First-principles data

Crystal & Space group & Functional & Result \\
\hline
C4O6 & P21/c & r2SCAN+D3(BJ) & electron effective mass 0.75 mₑ \\
AsSe$_4$Y$_5$ & No. 71 & MACE-MPA-0 (machine-learned potential) & Hill-averaged shear modulus G$_H$ 39.88 GPa; isotropic Young's modulus in the Voigt–Reuss–Hill (VRH) scheme 101.8 GPa; Poisson's ratio (Hill) 0.277; polycrystalline longitudinal elastic wave velocity v$_l$ 4.753 km/s; speed of sound (shear waves, polycrystal) 2.639 km/s; elastic Debye temperature θ$_D$ 302.4 K \\